Simulation summary

At the DFT (r2SCAN) level, Cr7Ge (Im-3m) shows a magnetic moment of 0.27 μB per atom.
At the DFT (r2SCAN) level, Li2CrNbO4 (P63/mmc) shows a magnetic moment of 0.00 μB per atom.
According to DFT (r2SCAN), Al3C2 (R-3m) has a magnetic moment of 0.00 μB per atom.
At the DFT (r2SCAN) level, Ba2GdRuO5N (I4mm) (remark: the magnetic order is undecided) shows a magnetic moment of 0.00 μB per atom.
According to r2SCAN+U, vanadium(IV) oxide (I4/m) has a magnetic moment of 0.00 μB per atom.
According to r2SCAN+U, SrTi3O4 (Cmcm) has a magnetic moment of 0.00 μB per atom.
At the DFT (r2SCAN) level, Ir4Si3 (I4/mmm) (remark: the magnetic order is undecided) shows a magnetic moment of 0.00 μB per atom.
At the DFT (r2SCAN) level, Ba2Sc2Se5 (C2/m) shows a magnetic moment of 0.00 μB per atom.
At the hybrid DFT (HSE06) level, Ba2NbMoO6 (Fm-3m) shows a magnetic moment of 0.00 μB per atom.
At the DFT (r2SCAN) level, SrCaHf2O6 (Cmcm) shows a magnetic moment of 0.00 μB per atom.
At the DFT (r2SCAN) level, PtAl4Ge5 (Cmmm) shows a magnetic moment of 0.00 μB per atom.
According to DFT (r2SCAN), Hf2VAu (R-3m) (remark: the magnetic order is undecided) has a magnetic moment of 0.20 μB per atom.
According to DFT (r2SCAN), Ti4GeN2 (Cmcm) has a magnetic moment of 0.00 μB per atom.
At the DFT (r2SCAN) level, TaFeAl2 (Pmm2) shows a magnetic moment of 0.00 μB per atom.
According to r2SCAN+rVV10, ZnGaPS (Pbcn) has a magnetic moment of 0.00 μB per atom.
According to r2SCAN+U, RaLaV2O6 (P4/nmm) has a magnetic moment of 0.00 μB per atom.
According to r2SCAN+U, Sr(VO)2(PO4)2 (Fdd2) (remark: the magnetic order is undecided) has a magnetic moment of 0.13 μB per atom.
At the r2SCAN+rVV10 level, YZn3GaBi4 (P21/c) shows a magnetic moment of 0.00 μB per atom.
At the r2SCAN+U level, TiRuO4 (Pmn21) shows a magnetic moment of 0.00 μB per atom.
According to DFT (r2SCAN), W5Si2 (P4/nmm) has a magnetic moment of 0.00 μB per atom.
At the r2SCAN+rVV10 level, AuNbSe4 (P-1) shows a magnetic moment of 0.00 μB per atom.
At the r2SCAN+rVV10 level, perfluoromethane (I-42m) shows a magnetic moment of 0.00 μB per atom.
According to DFT (r2SCAN), TaOs3 (Pm-3m) has a magnetic moment of 0.00 μB per atom.
At the r2SCAN+rVV10 level, YBiIrSe5 (Pm) (remark: the magnetic order is undecided) shows a magnetic moment of 0.01 μB per atom.